DFT results

MgGeSbAsO₈ (Cm) by MACE-MPA-0 (machine-learned potential) → volume 12.5 Å³ per atom
A15 Cr₃Ge by r2SCAN meta-GGA → volume 11.7 Å³ per atom
TiTa2Al2 (P4/mbm) by SCAN → heat of formation -0.21 eV per atom
Zn₃CdO₂SeS (P1) by DFT (PBEsol) (remark: doubtful) → static k value 12.3
PtPd₂In (P4/mmm) by DFT (PBEsol) → elastic stiffness coefficient c13 170.7 GPa, elastic stiffness coefficient c33 233.4 GPa, elastic stiffness coefficient c44 88.70 GPa, polycrystalline Poisson's ratio ν (Hill average) 0.362, longitudinal sound speed in the polycrystalline material 4.413 km s⁻¹, transverse acoustic velocity v_T in polycrystalline form 2.053 km s⁻¹
Sc2CaSnO6 (R3) by HISS+SOC → theoretical minimum direct band gap 6.354 eV
ordered W₀.₅Mo₀.₅Al (Pm) by TM → heat of formation -0.09 eV per atom
perovskite KZnF₃, at 15 GPa by r2SCAN meta-GGA → theoretical band gap 5.02 eV